First-principles data

KLaSiSe4 (#4) by r2SCAN+rVV10 => electric field gradient (EFG) Vzz at potassium nuclei 0.83 ×10²¹ V/m², EFG asymmetry parameter η at the K site 0.41, K quadrupolar coupling magnitude 1.21 MHz, highest nuclear quadrupole resonance frequency of potassium 0.623 MHz, electric field gradient (EFG) Vzz at lanthanum nuclei -6.96 ×10²¹ V/m², EFG asymmetry parameter η at the La site 0.64
C13H13NO2 (#9) by r2SCAN+rVV10 => electric field gradient (EFG) Vzz at nitrogen nuclei -8.91 ×10²¹ V/m², EFG asymmetry parameter η at the N site 0.08, N quadrupolar coupling magnitude 4.40 MHz, highest nuclear quadrupole resonance frequency of nitrogen 3.39 MHz
WIr2 (#63) by DFT-r2SCAN => volume 14.7 Å³ per atom
MgIn3Ga2 (#12) by DFT-r2SCAN => resistivity × MFP, worst axis 15.6 ×10⁻¹⁶ Ω m²